DFT results

wurtzite AlN with In on 8.33% of the cation sites and Y on 8.33% of the cation sites, stress-free, one quasi-random Al40In4Y4N48 cell, single domain by r2SCAN+rVV10 (remark: not checked against measurements) => stiffness tensor element c11 340 GPa, stiffness tensor element c12 139 GPa, stiffness tensor element c13 112 GPa, stiffness tensor element c33 326 GPa, stiffness tensor element c44 98 GPa
perovskite CaHfO3, (111) film at -2% biaxial strain, space group P21/c, pseudocubic axes a ≤ b ≤ c, single domain at 0 K and fixed strain by DFT (PBEsol) (remark: not checked against measurements) => large-signal out-of-plane permittivity over ±1 MV/cm 31.3, through-thickness polarization induced by a 1 MV/cm field 2.69 μC/cm2, capacitive energy density at 1 MV/cm (E ⊥ film plane) 1.34 J/cm³